Calculated properties

According to DFT-r2SCAN, SnGe [C2/m] (+2.25% biaxial strain in the (001) plane) has a density of states at the Fermi level of 0.477 states/eV per atom.
At the PBE+D3(BJ) level, SnSSe [P63mc] (-0.8% biaxial strain in the (0001) plane) (remark: doubtful) shows a mean electronic dielectric constant ε_∞ of 10.15.
At the RPBE level, CrCuAsI [R3m, no. 160] shows a net spin moment of 0.75 μ_B/atom.
According to HSE06@PBE, InAlN2 [P3m1] (+2.25% uniaxial strain along [1-100]) has a theoretical minimum direct band gap of 2.019 eV. Experimentally, Al0.5In0.5N (alloy, wurtzite, P63mc) has an optical gap of 2.56 eV (film, sputtered on sapphire, degenerate n-type 10^20-10^21 cm-3, Burstein-Moss shifted).
According to DFT-PBE, NaK2Cl3 [I4/mmm, no. 139] has a hole effective mass (harmonic mean over directions) of 1.966 m_0.
At the DFT-PBE level, Sc2CaHfO6 [R3] shows a theoretical density of 5.276 g/cm3, an average nearest-neighbor distance ⟨d_NN⟩ of 2.088 Å, a unit-cell parameter a of 5.494 Å, a cell parameter along the c axis of 14.61 Å and a mean Hf-site bond distance (CN = 6) of 2.109 Å.
According to DFT-PBEsol, Sb4Al2P3As3 [P3m1, no. 156] (remark: doubtful: it includes the strain energy of another functional's geometry) has an E_form of 0.08 eV atom⁻¹.
At the DFT-PBEsol level, RhSr4SbO8 [C2/m, no. 12] (+2.25% uniaxial strain along [010]) shows a longest Sb–neighbour distance in the first coordination sphere of 2.046 Å and a mean strain normal to the load axis of -0.445 %.
According to SevenNet-l3i5 (machine-learned potential), SnPtCuPd [F-43m, no. 216] has a min. optical phonon freq. at Γ (imag. as negative) of 94.18 cm^-1.
At the DFT (LDA) level, a 2D slab of BiSbI6 (-1% uniaxial strain along a shortest lattice vector) shows an energy relative to the unstrained structure of 0.277 meV per atom and an in-plane uniaxial stress (+ tensile, − compressive) of -0.155 N/m.
At the DFT (LDA) level, Ni2Co4Ir [Cm, no. 8] (+3.6% shear strain between [100] and [010]) shows an average nearest-neighbor distance ⟨d_NN⟩ of 2.406 Å, a shortest Ir–neighbor distance in the first coordination shell of 2.464 Å and a longest Ir–neighbour distance in the first coordination sphere of 2.539 Å.
At the PET-OMat-S (machine-learned potential) level, FeCoLuO4 [R3m, no. 160] shows a polycrystalline shear modulus in the Voigt-Reuss-Hill approximation of 56.93 GPa, a polycrystalline Young's modulus (Hill) of 151.7 GPa, a second-order elastic constant C11 of 236.2 GPa, a second-order elastic constant C12 of 121.9 GPa, a second-order elastic constant C13 of 111.4 GPa and a second-order elastic constant C33 of 199.4 GPa.
According to DFT-PBE, ScInGa2O6 [R3] (+2.4% biaxial strain in the (0001) plane) has a min. optical phonon freq. at Γ (imag. as negative) of 128.0 cm^-1, a mean electronic dielectric constant ε_∞ of 4.880, a direction-averaged n(0) of 2.209 and a signed birefringence (n_ε − n_ω) of -0.102.
According to DFT-PBEsol, 4H-Ag [P63/mmc, no. 194] (+0.75% uniaxial strain along [1-100]) has a min. optical phonon freq. at Γ (imag. as negative) of 52.29 cm^-1.
At the PBE0@PBE level, AlB3N4 [Pmm2, no. 25] (at 1 GPa) shows a theoretical E_gap of 5.29 eV.
At the GFN1-xTB (tight binding) level, Ge3C [P3m1] (+1.5% shear strain between [1-100] and [0001]) shows a theoretical E_gap of 0.00 eV.